With r2SCAN+rVV10, we obtain for originally bare GaN(10$\bar{1}$0) in which 1.0 N per nm² were replaced by 3 F apiece (simulation cell with a 0.99 nm² cross-section parallel to the surface) (remark: from a provisional projection) a mean ICOHP of the intact back bonds to N before the modification (surface Ga bonded to 1 F of the added atoms) of -5.96 eV and a mean ICOHP of the intact back bonds to N after the modification (surface Ga bonded to 1 F of the added atoms) of -5.75 eV.